{"formula": "thermal atomic layer deposition of Rh on Rh(211) using CpRh(CO)2 and H2O", "case": "doses: 10 Pa for 2 s then 100 Pa for 10 s, with 5 s purges", "xc": "a mean-field microkinetic model on RPBE//rev-vdW-DF2 (worse than guessing on published processes)", "remark": "this model missed its lab check; every site acts as a step edge in the model; the precursor already loosens a ligand as it lands; the model has no sink for the precursor's carbon, so any that stays limits growth; self-limited growth", "net Rh growth per cycle at 300 °C [atoms/nm²]": 3.8}